First-principles data

* tetragonal rutile SnO$_{2}$, substitutional C on the O site, total spin moment of 1 μB in the +5 charge state and 0 μB in the +4 charge state, with a metastable structure in the +5 charge state: HISS (remark: it has rearranged away from the named sites; one charge is never the lowest (negative U); the same atoms are lower as another defect; a lower electronic state was found; an unsure charge correction; such values missed their lab check) vertical emission energy for radiative electron capture at charge state +5 0.96 eV, vertical valence-band-to-defect transition energy, initial charge +5 3.09 eV
* monoclinic HfO$_{2}$, substitutional N on the O site adjacent to substitutional N on the O site, O sites with 3 Hf ligands, mean bond length 2.08 Å, and 3 Hf ligands, mean bond length 2.08 Å, net spin moment 1 μB when the charge is +3 and 2 μB when it is +2, metastable geometry at charge +2: r²SCAN (remark: it has rearranged away from the named sites; such energies were too low in their lab check) vertical emission energy for radiative electron capture at charge state +3 1.70 eV, vertical photoionization energy for electron emission from charge state +2 4.34 eV
* Si, Bi substitutional adjacent to a S substitutional, net spin moment: 0 μB for charge +1, 1 μB for charge 0: HSE (remark: it has rearranged away from the named sites; such energies were too low in their lab check) vertical emission energy for radiative electron capture at charge state +1 0.06 eV, vertical photoionization energy for electron emission from charge state 0 0.13 eV, vertical luminescence energy for valence-band hole capture, initial defect charge 0 1.01 eV, vertical valence-band-to-defect transition energy, initial charge +1 1.07 eV
* beta-Si$_{3}$N$_{4}$, substitutional Mg on the Si site adjacent to the H interstitial, total spin moment of 1 μB in the 0 charge state and 0 μB in the -1 charge state, with a metastable structure in the 0 charge state: r²SCAN (remark: depends on the cell's size; such energies were too low in their lab check) vertical emission energy for radiative electron capture at charge state 0 4.51 eV, vertical valence-band-to-defect transition energy, initial charge 0 0.48 eV
* HfZrO$_{4}$ (Pc, #7), Hf vacancy defect, net spin moment: 1 μB for charge -1, 0 μB for charge -2: HISS (remark: such values missed their lab check) vertical emission energy for radiative electron capture at charge state -1 2.37 eV, vertical photoionization energy for electron emission from charge state -2 5.72 eV
* alpha-Al2O3 (R-3c), N on O's site, net spin 1 μB at charge 0 and 0 μB at charge -1: HISS (remark: such values missed their lab check) vertical emission energy for radiative electron capture at charge state 0 4.21 eV, vertical photoionization energy for electron emission from charge state -1 7.43 eV, vertical luminescence energy for valence-band hole capture, initial defect charge -1 2.02 eV, vertical valence-band-to-defect transition energy, initial charge 0 5.24 eV
* wurtzite AlN (P63mc), Ir on Al's site, net spin 1 μB at charge +1 and 2 μB at charge 0: HISS (remark: such values missed their lab check) vertical emission energy for radiative electron capture at charge state +1 3.19 eV, vertical photoionization energy for electron emission from charge state 0 4.76 eV, vertical luminescence energy for valence-band hole capture, initial defect charge 0 1.85 eV, vertical valence-band-to-defect transition energy, initial charge +1 3.43 eV
* monoclinic ZrO$_{2}$ (P2$_{1}$/c, #14), substitutional Mn on the Zr site, net spin moment: 4 μB for charge -1, 5 μB for charge -2: r²SCAN (remark: such energies were too low in their lab check) vertical emission energy for radiative electron capture at charge state -1 0.41 eV, vertical photoionization energy for electron emission from charge state -2 2.99 eV
* 4H-SiC (P63mc), Al on Si's site next to Al on Si's site, on the quasi-cubic site of Si and the quasi-cubic site of Si, net spin 2 μB at charge 0 and 1 μB at charge -1, in a metastable form at charge -1: r²SCAN (remark: the spin is unsure; a lower electronic state was found; such energies were too low in their lab check) vertical emission energy for radiative electron capture at charge state 0 2.41 eV, vertical valence-band-to-defect transition energy, initial charge 0 0.20 eV
* cubic Y2O3 (Ia-3), Cu on Y's site, on the Y site with 6 O neighbours at a mean 2.28 Å, net spin 1 μB at charge -1 and 0 μB at charge -2: DD-r²SCAN (remark: it has rearranged away from the named sites; such values missed their lab check) vertical emission energy for radiative electron capture at charge state -1 0.69 eV, vertical photoionization energy for electron emission from charge state -2 4.03 eV
* wurtzite GaN (P63mc), Mg on Ga's site next to a vacancy of Ga, net spin 2 μB at charge +2 and 1 μB at charge +1: r²SCAN (remark: the same atoms are lower as another defect; one charge would lose its carrier to a band; such energies were too low in their lab check) vertical emission energy for radiative electron capture at charge state +2 1.97 eV, vertical valence-band-to-defect transition energy, initial charge +2 0.39 eV
* A-type La$_{2}$O$_{3}$, substitutional C on the La site, total spin moment of 1 μB in the -2 charge state and 2 μB in the -3 charge state, with a metastable structure in the -3 charge state: r²SCAN (remark: it has rearranged away from the named sites; one charge is never the lowest (negative U); the same atoms are lower as another defect; the host also self-traps holes; such energies were too low in their lab check) vertical luminescence energy for valence-band hole capture, initial defect charge -3 3.25 eV